Calculated properties

- BaMg2IrIn in P4/mmm: DFT-r2SCAN intraband plasma frequency 3.01 eV, Fermi-surface rms average of vF 4.60 ×10⁵ m/s, product of resistivity and mean free path 28.6 ×10⁻¹⁶ Ω m², plasma frequency along the direction where it is lowest 3.00 eV, maximum Drude plasma frequency 3.03 eV, ρλ product along the best axis 26.7 ×10⁻¹⁶ Ω m²
- Dy2Al3Ge4 in Cmce: DFT-r2SCAN intraband plasma frequency 3.61 eV, Fermi-surface rms average of vF 6.54 ×10⁵ m/s, product of resistivity and mean free path 28.0 ×10⁻¹⁶ Ω m², plasma frequency along the direction where it is lowest 1.82 eV, maximum Drude plasma frequency 5.13 eV, ρλ product along the best axis 17.2 ×10⁻¹⁶ Ω m²
- Y2Ni4Ge3P in P4mm: DFT-r2SCAN intraband plasma frequency 4.55 eV, Fermi-surface rms average of vF 4.79 ×10⁵ m/s, product of resistivity and mean free path 12.1 ×10⁻¹⁶ Ω m², plasma frequency along the direction where it is lowest 3.98 eV, maximum Drude plasma frequency 5.51 eV, ρλ product along the best axis 9.41 ×10⁻¹⁶ Ω m²
- Ti6ON in P-31c: DFT-r2SCAN intraband plasma frequency 2.16 eV, Fermi-surface rms average of vF 2.27 ×10⁵ m/s, product of resistivity and mean free path 24.4 ×10⁻¹⁶ Ω m², plasma frequency along the direction where it is lowest 1.56 eV, maximum Drude plasma frequency 3.02 eV, ρλ product along the best axis 12.6 ×10⁻¹⁶ Ω m²
- ScNiIn2 in I4/mmm: DFT-r2SCAN intraband plasma frequency 4.56 eV, Fermi-surface rms average of vF 4.81 ×10⁵ m/s, product of resistivity and mean free path 12.3 ×10⁻¹⁶ Ω m², plasma frequency along the direction where it is lowest 4.46 eV, maximum Drude plasma frequency 4.76 eV, ρλ product along the best axis 12.3 ×10⁻¹⁶ Ω m²
- TiFeCo2Ir2Al2 in P-4m2: DFT-r2SCAN intraband plasma frequency 3.17 eV, Fermi-surface rms average of vF 5.11 ×10⁵ m/s, product of resistivity and mean free path 26.9 ×10⁻¹⁶ Ω m², plasma frequency along the direction where it is lowest 1.99 eV, maximum Drude plasma frequency 3.61 eV, ρλ product along the best axis 21.4 ×10⁻¹⁶ Ω m²
- BaPt2InGa in P4/nmm: DFT-r2SCAN intraband plasma frequency 4.75 eV, Fermi-surface rms average of vF 6.28 ×10⁵ m/s, product of resistivity and mean free path 14.2 ×10⁻¹⁶ Ω m², plasma frequency along the direction where it is lowest 3.44 eV, maximum Drude plasma frequency 5.29 eV, ρλ product along the best axis 11.2 ×10⁻¹⁶ Ω m²
- CaCe3P4 in Cmmm: DFT-r2SCAN intraband plasma frequency 0.64 eV, Fermi-surface rms average of vF 0.48 ×10⁵ m/s, product of resistivity and mean free path 85.0 ×10⁻¹⁶ Ω m², plasma frequency along the direction where it is lowest 0.54 eV, maximum Drude plasma frequency 0.72 eV, ρλ product along the best axis 66.0 ×10⁻¹⁶ Ω m²
- Pd8AlGe2 in C2/m: DFT-r2SCAN intraband plasma frequency 4.73 eV, Fermi-surface rms average of vF 5.59 ×10⁵ m/s, product of resistivity and mean free path 12.9 ×10⁻¹⁶ Ω m², plasma frequency along the direction where it is lowest 4.21 eV, maximum Drude plasma frequency 5.19 eV, ρλ product along the best axis 11.4 ×10⁻¹⁶ Ω m²
- TiTaNiAu in P4mm: DFT-r2SCAN intraband plasma frequency 4.30 eV, Fermi-surface rms average of vF 4.80 ×10⁵ m/s, product of resistivity and mean free path 13.0 ×10⁻¹⁶ Ω m², plasma frequency along the direction where it is lowest 3.23 eV, maximum Drude plasma frequency 4.75 eV, ρλ product along the best axis 10.7 ×10⁻¹⁶ Ω m²
- Ca2NiCoN2 in P42/mnm: DFT-r2SCAN intraband plasma frequency 2.73 eV, Fermi-surface rms average of vF 4.25 ×10⁵ m/s, product of resistivity and mean free path 28.3 ×10⁻¹⁶ Ω m², plasma frequency along the direction where it is lowest 0.60 eV, maximum Drude plasma frequency 3.31 eV, ρλ product along the best axis 19.2 ×10⁻¹⁶ Ω m²
- Pd2Ag5Au5 in C2/m: DFT-r2SCAN intraband plasma frequency 6.05 eV, Fermi-surface rms average of vF 9.49 ×10⁵ m/s, product of resistivity and mean free path 13.8 ×10⁻¹⁶ Ω m², plasma frequency along the direction where it is lowest 5.67 eV, maximum Drude plasma frequency 6.61 eV, ρλ product along the best axis 12.4 ×10⁻¹⁶ Ω m²
- Sr3Pd4Sn7 in C2/m: DFT-r2SCAN intraband plasma frequency 3.62 eV, Fermi-surface rms average of vF 5.30 ×10⁵ m/s, product of resistivity and mean free path 21.3 ×10⁻¹⁶ Ω m², plasma frequency along the direction where it is lowest 3.19 eV, maximum Drude plasma frequency 4.20 eV, ρλ product along the best axis 16.0 ×10⁻¹⁶ Ω m²
- Sc6SnP2S3 in C2/m: DFT-r2SCAN intraband plasma frequency 3.49 eV, Fermi-surface rms average of vF 5.19 ×10⁵ m/s, product of resistivity and mean free path 22.6 ×10⁻¹⁶ Ω m², plasma frequency along the direction where it is lowest 3.00 eV, maximum Drude plasma frequency 3.87 eV, ρλ product along the best axis 20.5 ×10⁻¹⁶ Ω m²
- La4Pd2Au5 in P2/m: DFT-r2SCAN intraband plasma frequency 3.30 eV, Fermi-surface rms average of vF 4.03 ×10⁵ m/s, product of resistivity and mean free path 19.3 ×10⁻¹⁶ Ω m², plasma frequency along the direction where it is lowest 3.10 eV, maximum Drude plasma frequency 3.50 eV, ρλ product along the best axis 16.9 ×10⁻¹⁶ Ω m²
- MgIr4 in I4/m: DFT-r2SCAN intraband plasma frequency 3.25 eV, Fermi-surface rms average of vF 3.24 ×10⁵ m/s, product of resistivity and mean free path 16.6 ×10⁻¹⁶ Ω m², plasma frequency along the direction where it is lowest 2.95 eV, maximum Drude plasma frequency 3.78 eV, ρλ product along the best axis 12.4 ×10⁻¹⁶ Ω m²